{"compound": "Hg3Zr", "space_group": "Pm-3m", "method": "r2SCAN+rVV10", "net spin moment [μ_B/atom]": 0.00}
{"compound": "AuCs", "space_group": "Fm-3m", "method": "HSE06", "net spin moment [μ_B/atom]": 0.00}
{"compound": "CsSr(N3)Cl2", "space_group": "Pm", "method": "r2SCAN+rVV10", "net spin moment [μ_B/atom]": 0.00}
{"compound": "Rb2TiF6", "space_group": "P-3m1", "method": "r2SCAN", "net spin moment [μ_B/atom]": 0.00}
{"compound": "Os2YbP2", "space_group": "I4/mmm", "method": "r2SCAN", "net spin moment [μ_B/atom]": 0.00}
{"compound": "Ga2ZnGeN4", "space_group": "Pmn21", "method": "r2SCAN+rVV10", "net spin moment [μ_B/atom]": 0.00}
{"compound": "Pt2Ta", "space_group": "Cmcm", "method": "r2SCAN+rVV10", "net spin moment [μ_B/atom]": 0.00}
{"compound": "KLi2Ru2P2", "space_group": "I4/mmm", "method": "r2SCAN+rVV10", "net spin moment [μ_B/atom]": 0.10}
{"compound": "BiIn", "space_group": "P4/nmm", "method": "LDA", "net spin moment [μ_B/atom]": 0.00}
{"compound": "Nb3H", "space_group": "I-4m2", "method": "r2SCAN", "net spin moment [μ_B/atom]": 0.00}
{"compound": "W3SiP2", "space_group": "Amm2", "method": "r2SCAN", "net spin moment [μ_B/atom]": 0.00}
{"compound": "BeCO3", "space_group": "Cmc21", "method": "r2SCAN", "net spin moment [μ_B/atom]": 0.00}
{"compound": "zinc-blende SnSb", "method": "r2SCAN+rVV10", "net spin moment [μ_B/atom]": 0.00}
{"compound": "NaMo6Se8", "space_group": "R-3", "method": "r2SCAN", "net spin moment [μ_B/atom]": 0.00}
{"compound": "PtLi2Ge", "space_group": "F-43m", "method": "r2SCAN", "net spin moment [μ_B/atom]": 0.00}
{"compound": "ReV2NaO9", "space_group": "P4/n", "method": "r2SCAN", "net spin moment [μ_B/atom]": 0.00}
{"compound": "BiLa3O4Br4", "space_group": "Pmm2", "method": "r2SCAN+rVV10", "net spin moment [μ_B/atom]": 0.00}
{"compound": "BeTc2", "space_group": "I4/mcm", "method": "r2SCAN", "net spin moment [μ_B/atom]": 0.00}
{"compound": "GaV3C2", "space_group": "P63/mmc", "method": "r2SCAN", "net spin moment [μ_B/atom]": 0.00}
{"compound": "MgKHF2", "space_group": "P4mm", "method": "r2SCAN+rVV10", "net spin moment [μ_B/atom]": 0.00}
{"compound": "Ag2SeO4", "space_group": "P31m", "method": "rev-vdW-DF2", "net spin moment [μ_B/atom]": 0.00}
{"compound": "BaZn3Sb3", "space_group": "C2/m", "method": "r2SCAN", "net spin moment [μ_B/atom]": 0.00}
{"compound": "Li3MnOF3", "space_group": "P4/mmm", "method": "r2SCAN+U", "net spin moment [μ_B/atom]": 0.00}
{"compound": "MgS", "space_group": "F-43m", "method": "r2SCAN", "net spin moment [μ_B/atom]": 0.00}